Calculated properties

Compound & System & Method & Remark & Result \\
\hline
*Mo(CO)6 → *Mo(CO)5 + *CO on the Si-terminated (110) facet of Mo5Si3 & - & harmonic transition-state theory on rev-vdW-DF2 & this method missed its lab check on barriers; a ligand is bound by another atom than usual & log10 of the backward rate constant in s⁻¹ (300 °C, per site at unit coverages) -11.8 \\
ZnO & Na atom occupying a Zn lattice site paired with a S atom occupying an O lattice site, charge +3, C1 but nearly Cs symmetry, atom: the defect's S, with 2 O, 1 Zn and 1 Na as neighbours & r2SCAN meta-GGA & further local modes may be missing & on-site force constant (stiffest axis, with all other atoms held) 29.1 eV/Å²; on-site force constant (middle axis, with all other atoms held) 25.7 eV/Å²; on-site force constant (softest axis, with all other atoms held) 11.1 eV/Å² \\
hydroxylated (0001) surface of α-Al$_2$O$_3$ with OH coverages of 5.1 nm⁻² (terminal) and 5.1 nm⁻² (bridging) & C atom (in C9H24HfN3; bonded to 3 H and N; one of 3 alike) of the adsorbed product of the step O-H* + Hf(NEtMe)4 → O-Hf(NEtMe)3* + HNEtMe, areal coverage of 0.73 per square nanometer & HSE06 ΔSCF on r2SCAN+rVV10 geometries & not checked against measurements; the product may have lower forms & core-level C 1s binding-energy shift (relative to C bonded to 3 H and N in gaseous Hf(NEtMe)4, a mean over 4 such atoms) -0.43 eV \\
amorphous gallium zinc oxide with an atomic Ga:Zn ratio of 2:1 & O atom (bonded to 3 Ga; 3.36 Å from the defect) at an O vacancy (charge +2; the missing O was bonded to 2 Ga and 1 Zn; nearest metals Ga at 1.8 Å, Zn at 2.3 Å, Ga at 2.4 Å, Ga at 3.1 Å and Ga at 3.1 Å) & LAK on r2SCAN geometries & such values missed their lab check; a learned potential made the glass & quadrupole coupling C_Q of ¹⁷O 4.51 MHz \\
AlN & Ti atom occupying an Al lattice site paired with a Zn atom occupying an Al lattice site, charge -1, spin 1/2, about Cs symmetry, nucleus: Al with 4 N at 1.85 to 1.90 Å, 3.19 Å from the atom with the most spin, mean of 2 alike & r2SCAN on HSE06 geometries & the isotropic part lacks core polarization & isotropic ²⁷Al hyperfine coupling a 13.3 MHz; axial ²⁷Al hyperfine coupling b (A∥ = a + 2b) 1.01 MHz \\
zinc blende SiC & S–vacancy pair moving on the Si sublattice, path: the lowest for long-range travel, charge +1 & HSE06 hybrid DFT & not checked against measurements & migration barrier 6.16 eV; migration volume (positive if pressure raises the barrier) 7.6 Å³; slope of the migration barrier with tensile biaxial strain in the (001) plane (minimum over orientations) -288 meV/%; slope of the migration barrier with tensile biaxial strain in the (001) plane (maximum over orientations) 132 meV/%; slope of the migration barrier with tensile strain under uniaxial stress along [110] (minimum over orientations) -178 meV/%; slope of the migration barrier with tensile strain under uniaxial stress along [110] (maximum over orientations) 141 meV/% \\
α-cristobalite SiO$_2$(101) with a single-silanol density of 4.9 nm⁻² & reaction Sn-O-H* + ZrCl4 → Sn-O-ZrCl3* + HCl (next cycle's ligand exchange; following O-H* + SnCl4 → O-SnCl3* + HCl and then O-SnCl3* + H2O → O-SnCl2(OH)* + HCl and then O-SnCl2(OH)* + H2O → O-SnCl(OH)2* + HCl and then O-SnCl(OH)2* + H2O → O-Sn(OH)3* + HCl; the grafted Sn is bonded to one O and one OH of the surface), cell area 1.63 nm² & transition-state theory on HSE06-D3(BJ)//r2SCAN+rVV10 with a ωB97M-V cluster correction & r2SCAN+rVV10 missed its lab check on barriers; a lower path may exist; the products lie above the transition state; the starting surface has a lower form & log10 of the rate constant of crossing the barrier in s⁻¹ (from the adsorbed state, 100 °C) 0.9; log10 of the rate constant of crossing the barrier in s⁻¹ (from the adsorbed state, 200 °C) 3.5; log10 of the rate constant of crossing the barrier in s⁻¹ (from the adsorbed state, 300 °C) 5.3; log10 of the rate constant of crossing the barrier in s⁻¹ (from the adsorbed state, 400 °C) 6.5 \\
isolated S adatom on the clean, W-terminated WC(0001) surface & - & rev-vdW-DF2 & the same calculation in r2SCAN+rVV10 missed its lab check on barriers & hopping diffusion barrier in the easiest direction 0.824 eV \\
amorphous InGaZnO$_4$ with a surface OH density of 6.9 nm⁻² & band of the rock of CH3 bonded to C (the highest in wavenumber of 4 such; one mode per cell) at the reacting site before the step O-AlMe(OiPr)* + H2O → O-Al(OH)(OiPr)* + CH4 (earlier: AlMe2(OiPr) monomer binds at O-H and loses Me as CH4), 1.2 nm² surface cell & rev-vdW-DF2 & such values missed their lab check in r2SCAN+rVV10; one small patch, and a learned potential made the glass & harmonic wavenumber 1163 cm-1 \\
N-for-O substitution at the (010)-plane 180° ferroelectric domain wall in o-phase (Pca2_1) ZrO$_2$ & defect of charge -1 at the 4-coordinated O site (0.25, 0.25, 0.25) in paraelectric parent coordinates, one per 54 Å² of wall, tetragonal pattern unreversed, polar layers unshifted & r2SCAN on r2SCAN+rVV10 geometries & not checked against measurements; uncorrected for its images' field, which can attract the wall & binding energy to the wall (positive if they attract) -0.002 eV; size of its energy difference between the two domains 0.002 eV \\
monoclinic (P21/c) Hf0.5Zr0.5O2 with Y on 6.25% of the cation sites and H on 3.12% of the anion sites & stress-free, one quasi-random Hf15Zr15Y2O62H2 cell & HSE06 hybrid DFT & not checked against measurements & shortest edge of the pseudocubic cell 5.157 Å; middle edge of the pseudocubic cell 5.188 Å; longest edge of the pseudocubic cell 5.328 Å \\
amorphous mixed oxide of indium, gallium and zinc in the atomic proportions 1:2:1 & Ga atom (bonded to 4 O; 3.76 Å from the defect) at interstitial H (charge -1; as a hydroxyl; nearest metals Zn at 2.5 Å, Zn at 2.5 Å, Ga at 2.6 Å, Ga at 2.6 Å and Ga at 2.9 Å) & r2SCAN meta-GGA & such values missed their lab check; a learned potential made the glass; metals trap two of the electrons, and in HSE06 such forms are almost never as stable as charge +1; includes a lasting rearrangement of the glass & quadrupole coupling C_Q of ⁷¹Ga 13.9 MHz; field-gradient asymmetry η 0.86 \\
clean Cu(111) surface & band of the S-C stretch of CH2 bonded to C and S (one mode per cell) at the reacting site after the step EtSH → SEt* + H* (EtSH dissociates at a bond to H), 0.9 nm² surface cell & GGA-PBEsol & not checked against measurements; the product may have lower forms & infrared intensity (per cell, field normal to the surface) 0.2 km/mol \\
Si(100)-(2×1) with a monolayer of hydrogen (one H on every dimerized Si) & reaction Si-H* + Mg(EtCp)2 → Si-Mg(EtCp)* + EtCpH (ligand exchange on a hydrogen-ended surface), cell area 1.18 nm² & transition-state theory on HSE06-D3(BJ)//r2SCAN+rVV10 & not checked against measurements & log10 of the rate constant of crossing the barrier in s⁻¹ (from the adsorbed state, 100 °C) -3.6; log10 of the rate constant of crossing the barrier in s⁻¹ (from the adsorbed state, 200 °C) -0.1; log10 of the rate constant of crossing the barrier in s⁻¹ (from the adsorbed state, 300 °C) 2.1; log10 of the rate constant of crossing the barrier in s⁻¹ (from the adsorbed state, 400 °C) 3.7 \\
amorphous In2O3 & In atom (with a share of the trapped electrons; neighbours O at 2.06, 2.15, 2.28 and 2.52 Å; nearest metal In at 2.83 Å; 3.98 Å from the defect) at interstitial H (charge -1; as a hydroxyl; nearest metals In at 2.6 Å, In at 2.7 Å, In at 2.9 Å, In at 3.2 Å and In at 3.2 Å) & HSE06 on r2SCAN geometries & such values missed their lab check, which had only other elements; a learned potential made the glass; metals trap two of the electrons, and in HSE06 such forms are almost never as stable as charge +1; includes a lasting rearrangement of the glass & quadrupole coupling C_Q of ¹¹⁵In 326 MHz; field-gradient asymmetry η 0.67 \\
freestanding ($\bar{1}$11)-oriented monoclinic Hf$_{0.5}$Zr$_{0.5}$O$_2$ (P21/c) thin film with a thickness of 6 cation layers & Ba-doped on Hf sites, 1 Ba and 1 O vacancy per 44 Å² cell, Hf and Zr alternating by plane, bare, dopants in the outermost cation layer & r2SCAN+rVV10 & not checked against measurements & solution energy (taking up rock-salt BaO and giving off monoclinic HfO2) -1.121 eV per Ba; change on doping in the vacuum-level step (face near the dopants minus far face) -1.83 eV \\